crystal, system, theory, remark, result
germanium (100) surface in the 2×1 reconstruction with one hydrogen atom at each end of every dimer, "etch step (*Ge)2GeF2 + HF(g) + NH3(g) → (*Ge)GeF3 + *GeH + NH3(g) (HF breaking the Ge-Ge back bond, with NH3 as the proton's relay; once the site has reacted with 1 HF), periodic slab with a lateral area of 1.28 nm²", r2SCAN+rVV10, -, ΔZPE‡ (relative to the adsorbed state) -0.09 eV; transition-state ZPVE relative to that of the separated reactants 0.05 eV; zero-point energy correction to the co-adsorption energy of the two reactant molecules 0.14 eV; zero-point energy correction to the reaction energy from separated reactants to separated products 0.01 eV
α-cristobalite SiO2(101) with a single-silanol density of 4.9 nm⁻², "reaction O-SiH(NMe2)2* + OH → O-SiH(NMe2)(OH)* + NMe2 (ligand's substitution by a radical; following O-H* + SiH(NMe2)3 → O-SiH(NMe2)2* + HNMe2; the grafted Si is bonded to one O of the surface), periodic cell with a 1.63 nm² cross section", r2SCAN+rVV10, "an electron probably moves, or a bond changes, on adsorption; the surface has already gained unpaired spins", zero-point correction to the barrier height measured from the adsorbed reactants -0.04 eV; zero-point vibrational energy (ZPVE) correction to the adsorption energy prior to reaction 0.12 eV
"NH2/H-terminated GaN(10-10) (one NH2 per surface Ga, one H per surface N)", "etch step *Ga + *NH2 + HF(g) + HF(g) → *Ga-F + HF(g) + NH3(g) (HF turning NH2 into NH3, with a second HF as the proton's relay), periodic slab with a lateral area of 0.99 nm²", r2SCAN+rVV10, the saddle covers only a later part of the step; the saddle covers only part of the step, zero-point correction to the activation barrier (from the start of the path) 0.02 eV; transition-state ZPVE relative to that of the separated reactants 0.21 eV
OH-terminated amorphous InGaZnO4 (6.9 OH/nm²), "reaction O-H* + O-GaMe2* → (O)2GaMe* + CH4 (later ligand exchange; following O-H* + GaMe3 → O-GaMe2* + CH4; the grafted Ga is bonded to two O of the surface), 1.16 nm² slab cell", r2SCAN+rVV10, "one patch of a glass that a learned potential made; other bonds change too; the ligand first passes to the surface, so it's no direct exchange", zero-point correction to the activation barrier -0.02 eV
otherwise clean (10-10)-oriented AlN surface, "reaction Ga(CH3)2* → GaCH3* + CH3* (decomposition of an adsorbed fragment; the group's CH3 moves to a surface Al atom that is three or more bonds from its site, and its Ga atom bonds to a surface N atom that is two bonds from its site) at two bonded surface atoms (Al-H and N-Ga(CH3)2), 1.23 nm² slab cell", r2SCAN+rVV10, -, zero-point correction to the activation barrier -0.04 eV; zero-point energy correction to the reaction energy -0.03 eV
β-Si3N4(0001) slab with 6.0 NH2 and 6.0 NH surface sites per nm², "reaction N-H* + N-ZnEt* → (N)2Zn* + C2H6 (later ligand exchange; following N-H* + ZnEt2 → N-ZnEt* + C2H6; the grafted Zn is bonded to one N and one NH2 of the surface), periodic cell with a 1.50 nm² cross section", r2SCAN+rVV10, -, zero-point correction to the activation barrier -0.14 eV
clean GaAs(001)-c(4×4)β, "reaction Sb(CH3)3(g) → Sb(CH3)2* + CH3* (dissociative adsorption) at the two atoms of one dimer (bare As and bare As), the dimer is the middle one of its block, 1.28 nm² cell", r2SCAN+rVV10, -, "ΔZPE‡ (transition state minus adsorbed state) -0.08 eV; change in the transition-state energy on including ZPE, versus separated reactants -0.05 eV; ZPE contribution to the adsorption energy of the precursor state before reaction 0.03 eV"
"Si(111), with one H on each top Si atom", "etch step (*Si)3SiF + HF(g) + HF(g) → (*Si)2SiF2 + *SiH + HF(g) (HF breaking the Si-Si back bond, with a second HF as the proton's relay), 1.15 nm² cell", r2SCAN+rVV10, the relay never takes the proton, "zero-point energy correction to the activation barrier, relative to the adsorbed state -0.14 eV; difference in zero-point vibrational energy between the transition state and the separated reactants 0.01 eV"
otherwise clean (10-10)-oriented InN surface, "reaction Ga(CH3)3(g) + NH2* → NH(Ga(CH3)2)* + CH4(g) (exchange with a surface group; the two bonds swap partners) at a surface In atom, adjacent N-H group, surface supercell of 1.61 nm²", r2SCAN+rVV10, the surface rearranged as it relaxed, "ΔZPE‡ (transition state minus adsorbed state) -0.13 eV; change in the transition-state energy on including ZPE, versus separated reactants -0.09 eV; ZPE contribution to the adsorption energy of the precursor state before reaction 0.04 eV; zero-point energy correction to the reaction energy from the separated reactants to the separated products -0.04 eV"
adsorbate-free Pt(111), "reaction MoOCl4 → MoOCl3* + Cl* (dissociative adsorption), 1.07 nm² slab cell", r2SCAN+rVV10, its electronic state is in doubt; the path was followed in a higher electronic state; the saddle covers only a later part of the step, "ΔE_ZPE for the forward barrier, measured from the beginning of the path -0.01 eV"
otherwise clean AlSb(110), "reaction C2H5* + H* → C2H6(g) (recombinative desorption) at two bonded surface atoms (Al-C2H5 and Sb-H), 1.61 nm² cell", r2SCAN+rVV10, -, "zero-point correction to the activation barrier -0.03 eV; ΔE_ZPE of the reaction, with the products at infinite separation 0.10 eV"
"Si0.5Ge0.5(100)-(2×1), with one Cl on each dimer atom", "etch step (*Si)SiCl3 + *Ge-Cl → *Si-*Ge + SiCl4(g), where the two that stay were already bonded before the step (SiCl4 leaving, with a neighbour's Cl; once the site has reacted with 2 Cl2), at the Si that starts bonded to Cl at 2.05, Cl at 2.05, Cl at 2.06 and Si at 2.46 Å, whose 2.46 Å bond breaks, 1.22 nm² cell", r2SCAN+rVV10, includes the strain of a crowded layer; one random arrangement of the alloy, zero-point correction to the activation barrier -0.04 eV
"hydroxylated α-Al2O3(0001), with 5.1 terminal OH and 5.1 bridging OH per nm²", "etch step *Al + *OH + HCl(g) → *Al-Cl + H2O(g) (HCl turning OH into H2O), 1.37 nm² cell", r2SCAN+rVV10, the saddle covers only a later part of the step, zero-point correction to the activation barrier (from the start of the path) 0.03 eV; transition-state ZPVE relative to that of the separated reactants 0.14 eV
unpassivated clean GaAs(110) surface, "reaction AsH3(g) → AsH2* + H* (dissociative adsorption; AsH2 goes to the Al atom and H to the As atom) at two bonded surface atoms (bare Al and bare As), 1.35 nm² slab cell", r2SCAN+rVV10, -, "ΔZPE‡ (transition state minus adsorbed state) -0.10 eV; change in the transition-state energy on including ZPE, versus separated reactants -0.04 eV; ZPE contribution to the adsorption energy of the precursor state before reaction 0.06 eV; zero-point vibrational contribution to the energy of reaction, with the separated reactants as the zero of energy and the product as the final state 0.01 eV"
"Si0.75Ge0.25 (001) 2x1, clean, fully strained to Si, in-plane strain −1.0%", "reaction Bi (adatom) + Si (top layer) → Bi (top layer) + Si (adatom) (an adatom's exchange into the top layer), 2.36 nm² slab cell", r2SCAN+rVV10, one random arrangement of the alloy, zero-point correction to the activation barrier -0.03 eV; zero-point energy correction to the reaction energy -0.01 eV
MgF2(110), "ligand transfer F* + SiBr4 → Br* + SiFBr3, which hands Br to a top Mg atom (originally bonded to 5 F), 1.58 nm² cell", r2SCAN+rVV10, -, "zero-point energy correction to the activation barrier, relative to the adsorbed state -0.02 eV; difference in zero-point vibrational energy between the transition state and the separated reactants -0.02 eV; zero-point energy contribution to the adsorption energy prior to reaction 0 eV"